Simulation summary

amorphous SiO2 with 4.1 OH per nm², carrying the product of O-H* + MoCp2H2 → O-MoH(C5H5)2* + H2, H2 adsorbed, slab cell with a surface area of 1.45 nm²
functional: transition-state theory on HSE06-D3(BJ)//r²SCAN+rVV10
remark: not checked against measurements; one patch of a glass that a learned potential made; the precursor's own reaction is doubtful; the slab has a lower form
Arrhenius activation energy of molecular desorption (250 °C): 0.07 eV
log10 of the rate constant of molecular desorption in s⁻¹ (150 °C): 12.2
log10 of the rate constant of molecular desorption in s⁻¹ (250 °C): 12.4
log10 of the rate constant of molecular desorption in s⁻¹ (350 °C): 12.5
log10 of the rate constant of molecular desorption in s⁻¹ (450 °C): 12.6

amorphous Si₃N₄ surface with 4.3 NH₂ nm⁻² and 4.3 NH nm⁻², bis(tert-butylimido)bis(dimethylamido)molybdenum adsorbed, slab cell with a surface area of 2.33 nm²
functional: transition-state theory on ωB97M-V//r²SCAN+rVV10
remark: not checked against measurements; one patch of a glass that a learned potential made; the slab has a lower form
Arrhenius activation energy of molecular desorption (250 °C): 1.10 eV
log10 of the rate constant of molecular desorption in s⁻¹ (150 °C): 5.8
log10 of the rate constant of molecular desorption in s⁻¹ (250 °C): 8.4
log10 of the rate constant of molecular desorption in s⁻¹ (350 °C): 10.0
log10 of the rate constant of molecular desorption in s⁻¹ (450 °C): 11.2